{"compound": "amorphous Hf–Ti–Al–O (25.8 at.% Hf, 4.4 at.% Ti, 3.7 at.% Al and 66 at.% O)", "method": "r2SCAN+rVV10", "remark": "a learned potential made the glass; this method failed its lab check; its conductivities tend to be low", "diffuson thermal conductivity (Allen-Feldman) at 300 K [W/(m K)]": 0.865, "thermal diffusivity α at 300 K [mm²/s]": 0.337}
{"compound": "amorphous N49Si46B5 at 2.811 g/cm³", "method": "r2SCAN+rVV10", "remark": "a learned potential made the glass; this method failed its lab check; its conductivities tend to be low", "diffuson thermal conductivity (Allen-Feldman) at 300 K [W/(m K)]": 1.20, "thermal diffusivity α at 300 K [mm²/s]": 0.595}
{"compound": "amorphous Ta–Hf–O (19 at.% Ta, 11.2 at.% Hf and 69.8 at.% O)", "method": "r2SCAN+rVV10", "remark": "a learned potential made the glass; this method failed its lab check; its conductivities tend to be low", "diffuson thermal conductivity (Allen-Feldman) at 300 K [W/(m K)]": 0.710, "thermal diffusivity α at 300 K [mm²/s]": 0.308}
{"compound": "amorphous Zn–Sn–Ge–Al–O (16.7 at.% Zn, 10.7 at.% Sn, 7.2 at.% Ge, 5.2 at.% Al and 60.2 at.% O)", "method": "r2SCAN+rVV10", "remark": "a learned potential made the glass; this method failed its lab check; its conductivities tend to be low", "diffuson thermal conductivity (Allen-Feldman) at 300 K [W/(m K)]": 0.781, "thermal diffusivity α at 300 K [mm²/s]": 0.307}
{"compound": "amorphous Si–Al–Li–O (21.7 at.% Si, 12.2 at.% Al, 2.9 at.% Li and 63.2 at.% O)", "method": "r2SCAN+rVV10", "remark": "a learned potential made the glass; the cells have voids; this method failed its lab check; its conductivities tend to be low", "diffuson thermal conductivity (Allen-Feldman) at 300 K [W/(m K)]": 1.02, "thermal diffusivity α at 300 K [mm²/s]": 0.533}
{"compound": "amorphous Zn–Ga–O (24.2 at.% Zn, 20.6 at.% Ga and 55.2 at.% O)", "method": "r2SCAN+rVV10", "remark": "a learned potential made the glass; this method failed its lab check; its conductivities tend to be low", "diffuson thermal conductivity (Allen-Feldman) at 300 K [W/(m K)]": 0.772, "thermal diffusivity α at 300 K [mm²/s]": 0.295}
{"compound": "amorphous Si–La–Hf–O (18.6 at.% Si, 10.5 at.% La, 6 at.% Hf and 64.9 at.% O)", "method": "r2SCAN+rVV10", "remark": "a learned potential made the glass; this method failed its lab check; its conductivities tend to be low", "diffuson thermal conductivity (Allen-Feldman) at 300 K [W/(m K)]": 0.587, "thermal diffusivity α at 300 K [mm²/s]": 0.294}
{"compound": "amorphous Zr–Ti–O (30 at.% Zr, 3.3 at.% Ti and 66.7 at.% O)", "method": "r2SCAN+rVV10", "remark": "a learned potential made the glass; this method failed its lab check; its conductivities tend to be low", "diffuson thermal conductivity (Allen-Feldman) at 300 K [W/(m K)]": 1.08, "thermal diffusivity α at 300 K [mm²/s]": 0.419}
{"compound": "amorphous Ta–Si–Ti–O (15.7 at.% Ta, 8 at.% Si, 7.1 at.% Ti and 69.3 at.% O)", "method": "r2SCAN+rVV10", "remark": "a learned potential made the glass; this method failed its lab check; its conductivities tend to be low", "diffuson thermal conductivity (Allen-Feldman) at 300 K [W/(m K)]": 0.705, "thermal diffusivity α at 300 K [mm²/s]": 0.331}
{"compound": "amorphous GeSeS (atomic ratio Ge:Se:S = 26:52:22)", "method": "r2SCAN+rVV10", "remark": "a learned potential made the glass; this method failed its lab check; its conductivities tend to be low", "diffuson thermal conductivity (Allen-Feldman) at 300 K [W/(m K)]": 0.139, "thermal diffusivity α at 300 K [mm²/s]": 0.110}
{"compound": "amorphous Sn–Zr–O (23.7 at.% Sn, 9.7 at.% Zr and 66.7 at.% O)", "method": "r2SCAN+rVV10", "remark": "a learned potential made the glass; this method failed its lab check; its conductivities tend to be low", "diffuson thermal conductivity (Allen-Feldman) at 300 K [W/(m K)]": 0.882, "thermal diffusivity α at 300 K [mm²/s]": 0.361}
{"compound": "amorphous Zn–In–Ga–O (20.3 at.% Zn, 15.4 at.% In, 8.4 at.% Ga and 55.9 at.% O)", "method": "r2SCAN+rVV10", "remark": "a learned potential made the glass; this method failed its lab check; its conductivities tend to be low", "diffuson thermal conductivity (Allen-Feldman) at 300 K [W/(m K)]": 0.769, "thermal diffusivity α at 300 K [mm²/s]": 0.294}
{"compound": "amorphous Zn–Ga–Zr–O (23.8 at.% Zn, 12.1 at.% Ga, 7.4 at.% Zr and 56.7 at.% O)", "method": "r2SCAN+rVV10", "remark": "a learned potential made the glass; this method failed its lab check; its conductivities tend to be low", "diffuson thermal conductivity (Allen-Feldman) at 300 K [W/(m K)]": 0.843, "thermal diffusivity α at 300 K [mm²/s]": 0.318}
{"compound": "amorphous Al–Si–O–N (22.8 at.% Al, 15.2 at.% Si, 57.1 at.% O and 5 at.% N)", "method": "r2SCAN+rVV10", "remark": "a learned potential made the glass; this method failed its lab check; its conductivities tend to be low", "diffuson thermal conductivity (Allen-Feldman) at 300 K [W/(m K)]": 1.19, "thermal diffusivity α at 300 K [mm²/s]": 0.546}
{"compound": "amorphous GeSbSeS (atomic ratio Ge:Sb:Se:S = 5:34:56:5)", "method": "r2SCAN+rVV10", "remark": "a learned potential made the glass; this method failed its lab check; its conductivities tend to be low", "diffuson thermal conductivity (Allen-Feldman) at 300 K [W/(m K)]": 0.167, "thermal diffusivity α at 300 K [mm²/s]": 0.127}
{"compound": "amorphous Sn–Zn–Al–O (22.8 at.% Sn, 12.5 at.% Zn, 2.7 at.% Al and 62 at.% O)", "method": "r2SCAN+rVV10", "remark": "a learned potential made the glass; this method failed its lab check; its conductivities tend to be low", "diffuson thermal conductivity (Allen-Feldman) at 300 K [W/(m K)]": 0.824, "thermal diffusivity α at 300 K [mm²/s]": 0.321}